First-principles data

When Be4Te3Se (P-43m) (temperature: 300, carriers: electrons, doping: 19) is calculated with DFT-r2SCAN, the AMSET n-type PF_best/PF_worst at 300 K and the optimal doping for the best axis is 1.0, the peak n-type ZT at 300 K with an assumed lattice thermal conductivity is 0.31, the electron deformation potential is 1.9 eV and the ion-clamped dielectric constant passed to AMSET is 6.6. We ran DFT-r2SCAN on orthorhombic RuAs₄ (C222₁, #20) and found that its magnetization M is 0.00 μB per atom. When the (01-12) surface of SrTi(BO3)2 (R-3) is calculated with DFT-r2SCAN, the E_surf is 0.78 J m-2. We ran r2SCAN+rVV10 on γ-trimeric sulfur trioxide(2 3 0) surface (Pna2₁, #33) and found that its E_surf is 0.13 J m-2.